According to r2SCAN, Sr₂MnPt₃Sb₄ (P4̄m2) has a Pt–Sb nearest-neighbor distance of 2.67 Å, a Mn–Sb nearest-neighbor distance of 2.75 Å and a Sr–Sb nearest-neighbor distance of 3.51 Å.
At the r²SCAN+rVV10 level, C10H15ClN4OSZn (P-1) shows an O–H nearest-neighbor distance of 1.01 Å, a C–H nearest-neighbor distance of 1.08 Å, a C–N nearest-neighbor distance of 1.29 Å, a smallest nitrogen–nitrogen separation d_min of 1.33 Å, a C–S nearest-neighbor distance of 1.72 Å and a Zn–O nearest-neighbor distance of 2.04 Å.
According to r2SCAN, Mg₃Ni₄Al (P4/mmm) (remark: metallic, and in good metals electrons carry most of the heat) has a B/G of 1.91, a longitudinal wave speed c_L of 5.97 km/s, a transverse speed of sound of 3.31 km/s, a Debye velocity of 3.69 km/s, a Debye temperature of 465 K and a minimum lattice thermal conductivity of 1.3 W/(m K).
At the r²SCAN+U level, MgCo₄O₈ (C2) shows a splitting between the top valence band and the next same-spin band of 0.00 eV.
At the r2SCAN level, La12Ni5In (Immm) shows a mean Bader atomic volume of lanthanum of 29.7 Å³, a mean Bader atomic volume of nickel of 24.2 Å³ and a mean Bader atomic volume of indium of 45.3 Å³.
At the r2SCAN level, Y₂Ag₄Zn₃ (Fmmm) shows an average net Bader charge per Y atom of 1.66 e, an average net Bader charge per Ag atom of -0.59 e and an average net Bader charge per Zn atom of -0.32 e.
At the r²SCAN+rVV10 level, K3HCl2 (Immm) shows a mean Bader atomic volume of potassium of 22.5 Å³, a mean Bader atomic volume of hydrogen of 24.8 Å³ and a mean Bader atomic volume of chlorine of 38.2 Å³.
According to r²SCAN+U, NH₄Cu(HSeO₃)₂Cl (Pnma) has a total magnetic moment per atom of 0.00 Bohr magnetons per atom.
At the r2SCAN level, Au₃Al (C2/m) shows an imaginary dielectric function ε_2 (interband only) at 3 eV of 9.9 and an imaginary dielectric function ε_2 (interband only) at 5 eV of 4.6.
At the r2SCAN level, La₂Zn₄Al₃Sn (P4̄m2) shows a reflectivity (450 nm) of 59 %, a reflectivity (550 nm) of 58 %, a reflectivity (633 nm) of 61 % and a reflectivity (650 nm) of 60 %.
According to HSE06, Ta₅S₈ (P6₃/mmc) has a largest magnitude of the magnetisation integrated over one Ta-centred atomic sphere of 0.75 μB.
At the HSE06 level, C₁₃H₁₆AgClN₂ (P1̄) shows a theoretical energy gap of 4.63 eV.